Calculated properties

As measured, LaGe (Pnma) has a resistivity of 67 μΩ cm (298 K). At the DFT-PBEsol level, lanthanum monogermanide (Pnma, orthorhombic) shows an intrinsic resistivity at 300 K of 66.9 micro-ohm cm. According to DFT-r2SCAN, Ba3Ca5Cd2 (P1) has a calculated density of 3.241 g/cm³, a mean nearest-neighbour (NN) spacing of 3.375 Å, an a of 7.396 Å, a unit-cell parameter b of 7.743 Å, a cell length c of 8.087 Å and an average distance from Ca to its 2 nearest neighbors of 3.362 Å.